Computed values

- bare Co(0001) surface, reaction C2H3O2* → C2H3O* + O* at a full inhibitor layer of acetic acid (bound by AcOH → C2H3O2* + ½ H2; 6.8 per nm²), cell footprint 1.47 nm²: transition-state theory on rev-vdW-DF2//r2SCAN+rVV10 (remark: r2SCAN+rVV10 missed its lab check on layers' densities and losses; other bonds change too; the products may lie far above their lowest places; with estimated vibrations) base-10 logarithm of the reverse rate coefficient in s⁻¹ at 250 °C 12.4
- amorphous HfO2 with 6.7 OH per nm², SiH3Cl adsorbed, 1.19 nm² cell: HSE06-D3(BJ)//r2SCAN+rVV10 (remark: not checked against measurements; one patch of a glass that a learned potential made) molecular adsorption energy (negative if bound) -0.82 eV
- bare TiN(100), reaction [C7H8N]* + Ru(EtCp)2 → EtCp* + [C7H8N]Ru(EtCp) (Ru(EtCp)2 = bis(ethylcyclopentadienyl)ruthenium) at a full inhibitor layer of p-toluidine (bound by toluidine → C7H8N* + ½ H2; 5.6 per nm²), 1.78 nm² cell: optB88-vdW//r2SCAN+rVV10 (remark: not checked against measurements; a surface atom is drawn up, over an unknown barrier; an inhibitor lifts off the surface, over an unknown barrier; from a constrained structure, not a true saddle; its electronic state is in doubt) ETS − E(separated reactants) 7.80 eV, ETS − EIS, with the adsorbed state as initial state (IS) 8.55 eV
- amorphous SiO2 with 4.1 OH per nm², reaction O-H* + Al(iBu)3 → O-Al(iBu)2* + isobutane (Al(iBu)3 = triisobutylaluminium) at a full inhibitor layer of (dimethylamino)trimethylsilane (bound by SiMe3(NMe2) + H* → SiC3H9* + C2H7N; 2.8 per nm²), 1.45 nm² cell, gas at 10 Pa: transition-state theory on HSE06-D3(BJ)//r2SCAN+rVV10 (remark: not checked against measurements; one patch of a glass that a learned potential made; the slab has a lower form; with estimated vibrations) log10 of the net turnover frequency in s⁻¹ at 150 °C, neglecting competing reactions -16.4, log10 of the net turnover frequency in s⁻¹ at 250 °C, neglecting competing reactions -14.0, log10 of the net turnover frequency in s⁻¹ at 350 °C, neglecting competing reactions -12.4
- bare Ru(0001) surface, reaction Ru(tmm)(CO)3 → Ru(tmm)(CO)2* + CO* (Ru(tmm)(CO)3 = tricarbonyl(trimethylenemethane)ruthenium) at a full inhibitor layer of 1-hexene (bound by BuCHCH2 → C6H11* + ½ H2; 4.4 per nm²), cell footprint 1.57 nm²: r2SCAN+rVV10 (remark: not checked against measurements; the inhibitors move aside, over an unknown barrier) adsorbed-product state energy with respect to the isolated reactants -0.23 eV
- bare Mo(110) surface, reaction ZnEt2 → C4H9Zn* + H* (by C-H scission; ZnEt2 = diethylzinc) at a full inhibitor layer of butanethiol (bound by BuSH → C4H9S* + ½ H2; 5.9 per nm²), less one molecule per cell,, cell footprint 1.54 nm²: r2SCAN+rVV10 (remark: other bonds change too) q_Bader of the reacting Mo atom at the transition state 0.29 e, q_Bader of the reacting C atom at the transition state -0.69 e, q_Bader of the reacting H atom at the transition state -0.11 e
- W(110) + (2×1)-O(3-fold hollow) at θ = 1/2, reaction [C6H6N]* + MoO2Cl2 → Cl* + [C6H6N]MoO2Cl at a full inhibitor layer of aniline (bound by aniline → C6H6N* + ½ H2; 3.5 per nm²), 1.70 nm² supercell, gas pressure 10 Pa: transition-state theory on r2SCAN+rVV10 (remark: not checked against measurements; an unconfirmed saddle; with estimated vibrations) Arrhenius activation energy referenced to the adsorbed state at 400 °C 1.45 eV, log10(ν / s⁻¹) of the reaction out of the adsorbed state at 400 °C 11.8, decadic logarithm of the rate coefficient in s⁻¹ for reaction out of the adsorbed state at 400 °C 0.9, base-10 logarithm of the reverse rate coefficient in s⁻¹ at 400 °C 5.4, log10 of the reactive sticking probability at 400 °C -13.5
- amorphous Si3N4, surface groups: 4.3 NH2/nm² + 4.3 NH/nm², reaction C11H19O2* + H2O → Hthd + OH* at a full inhibitor layer of 2,2,6,6-tetramethyl-3,5-heptanedione (enol) (bound by Hthd + NH2* → C11H19O2* + NH3; 1.7 per nm²), 1.16 nm² supercell, gas pressure 10 Pa: transition-state theory on HSE06-D3(BJ)//r2SCAN+rVV10 (remark: r2SCAN+rVV10 missed its lab check on layers' densities and losses; crowded by its periodic images; its edge-sharing tetrahedra may be unusually reactive; one patch of a glass that a learned potential made; the slab has a lower form) log10 of the net turnover frequency in s⁻¹ at 150 °C, neglecting competing reactions -8.0, log10 of the net turnover frequency in s⁻¹ at 250 °C, neglecting competing reactions -6.6, log10 of the net turnover frequency in s⁻¹ at 350 °C, neglecting competing reactions -5.7, log10 of the net turnover frequency in s⁻¹ at 450 °C, neglecting competing reactions -5.0
- native cobalt oxide, modelled as wurtzite CoO(0001) with 5.7 bridging OH/nm², reaction [C4H9O3P]H* + MoCl5 → [C4H9O3P]MoCl4* + HCl at a full inhibitor layer of butylphosphonic acid (bound by BuPO3H2 → PC4H10O3* + H*; 2.8 per nm²), cell footprint 1.40 nm²: optB88-vdW//r2SCAN+rVV10 (remark: not checked against measurements; a chelated product may be lower; this method nearly closes the oxide's gap) adsorbed-product state energy with respect to the isolated reactants -1.38 eV
- amorphous WO3 with 4.1 OH per nm² (a model of tungsten's native oxide), carrying the product of Mo(PhEt)2 → Mo(PhEt)* + PhEt, H2 adsorbed, cell footprint 1.46 nm²: r2SCAN+rVV10 (remark: not checked against measurements; one patch of a glass that a learned potential made; the precursor's own reaction is doubtful) molecular adsorption energy (negative if bound) -0.11 eV
- amorphous MoO3 with 4.1 OH/nm² (model of the native oxide on Mo), MoO2Cl2 adsorbed on a full inhibitor layer of acetic acid (bound by AcOH + OH* → C2H3O2* + H2O; 4.1 per nm²), less one molecule per cell,, cell footprint 1.46 nm²: r2SCAN+rVV10 (remark: a structure isn't fully relaxed; one patch of a glass that a learned potential made; the reference layer relaxed to a lower form) minimum interatomic distance between Mo of the adsorbed molecule and O of the substrate surface 2.36 angstrom, height of the precursor Mo atom above the topmost heavy atom of the undisturbed layer 0.6 angstrom, total Bader charge of the adsorbed molecule -0.02 e
- bare Cu(111), reaction Ru(chd)(CO)3 → Ru(CO)3* + chd* (Ru(chd)(CO)3 = tricarbonyl(1,3-cyclohexadiene)ruthenium) at a full inhibitor layer of pyridine (bound by pyridine → C5H4N* + ½ H2; 4.7 per nm²), less one molecule per cell,, 1.48 nm² cell, gas at 10 Pa: transition-state theory on rev-vdW-DF2//r2SCAN+rVV10 (remark: not checked against measurements; from a constrained structure, not a true saddle; the inhibitors move aside, over an unknown barrier; with estimated vibrations) Arrhenius activation energy referenced to the adsorbed state at 250 °C 2.87 eV, decadic logarithm of the rate coefficient in s⁻¹ for reaction out of the adsorbed state at 250 °C -13.6, base-10 logarithm of the reverse rate coefficient in s⁻¹ at 250 °C -12.6, log10 of the reactive sticking probability at 250 °C -27.3
- Cu2O(100) with 5.6 bridging OH per nm² (a model of copper's native oxide), carrying the product of O-H* + Ru(acac)2(CO)2 → O-Ru(acac)(CO)2* + Hacac, reaction Ru(acac)(CO)2* + H2 → RuH(CO)2* + Hacac, 1.43 nm² supercell, gas pressure 10 Pa: transition-state theory on optB88-vdW//r2SCAN+rVV10 (remark: not checked against measurements; the precursor's own reaction is doubtful; the reference surface relaxed to a lower form; the surface rearranged as it relaxed) kB T² d ln k_des/dT for the gaseous product at 250 °C 1.53 eV, 250 °C desorption rate constant of the gaseous product, as log10(k/s⁻¹) 5.0
- amorphous Ta2O5 with 4.7 OH per nm², carrying the product of O-H* + Ru(acac)3 → O-Ru(acac)2* + Hacac, reaction Ru(acac)2* + H2 → RuH(acac)* + Hacac, 1.27 nm² cell: HSE06-D3(BJ)//r2SCAN+rVV10 (remark: not checked against measurements; a higher saddle may lie on the way; a structure isn't fully relaxed; an unconfirmed saddle; one patch of a glass that a learned potential made; the slab has a lower form) ETS − E(separated reactants) 0.69 eV
- Si0.5Ge0.5(100)-(2×1) slab with one H adsorbed on each atom of the surface dimers, reaction Ge-H* + MoF6 → Ge-F* + MoHF5, cell footprint 1.22 nm²: HSE06-D3(BJ)//r2SCAN+rVV10 (remark: r2SCAN+rVV10 missed its lab check on barriers; a higher saddle may lie on the way; one random arrangement of the alloy; the path was followed in a higher electronic state) ETS − E(separated reactants) 0.35 eV
- Si(100)-(2×1), with one H on each dimer atom, carrying the product of Si-H* + Ru(cymene)(chd) → Si-Ru(cymene)(chd·H)*, reaction Ru(cymene)(chd·H)* + H2 → RuH(cymene)* + chd·H2, cell footprint 1.18 nm²: rev-vdW-DF2//r2SCAN+rVV10 (remark: not checked against measurements; the gaseous product is hardly bound there; the precursor's own reaction is doubtful) adsorbed-product state energy with respect to the isolated reactants -0.21 eV
- amorphous Al2O3 with 7.2×10¹⁴ OH/cm², reaction O-H* + Ru(EtCp)(NC4H4) → O-Ru(NC4H4)* + EtCpH (Ru(EtCp)(NC4H4) = (ethylcyclopentadienyl)(pyrrolyl)ruthenium), 1.11 nm² supercell, gas pressure 10 Pa: transition-state theory on rev-vdW-DF2//r2SCAN+rVV10 (remark: this method missed its lab check on sticking probabilities; a lower path may exist; one patch of a glass that a learned potential made; the slab has a lower form) decadic logarithm of the rate coefficient in s⁻¹ for reaction out of the adsorbed state at 250 °C -12.7
- bare Pt(111) surface, reaction C6H15O3Si* + H2 → Si(nPr)(OMe)3 + H* at a full inhibitor layer of trimethoxy(propyl)silane (bound by Si(nPr)(OMe)3 → SiC6H15O3* + ½ H2; 1.8 per nm²), cell footprint 1.67 nm²: RPBE//r2SCAN+rVV10 (remark: r2SCAN+rVV10 missed its lab check on layers' densities and losses; the saddle may be that of another motion) ETS − EIS, with the adsorbed state as initial state (IS) 0.15 eV, ETS − E(separated reactants) 0.57 eV, max ΔE‡ from a minimum on the path 0.56 eV
- (0001)-oriented wurtzite ZnO with a hydroxyl-terminated surface carrying 5.6 bridged OH groups/nm², reaction [C6H5N]H* + Hf(NMe2)4 → [C6H5N]Hf(NMe2)3* + HNMe2 (Hf(NMe2)4 = tetrakis(dimethylamido)hafnium) at a full inhibitor layer of aniline (bound by aniline + OH* → C6H6N* + H2O; 4.9 per nm²), 1.44 nm² supercell, gas pressure 10 Pa: transition-state theory on r2SCAN+rVV10 (remark: not checked against measurements; from a constrained structure, not a true saddle; the final products' energy is unknown; the polar slab has an unscreened field; with estimated vibrations) log10 of the net turnover frequency in s⁻¹ at 150 °C, neglecting competing reactions -88.5, log10 of the net turnover frequency in s⁻¹ at 250 °C, neglecting competing reactions -73.0, log10 of the net turnover frequency in s⁻¹ at 350 °C, neglecting competing reactions -62.5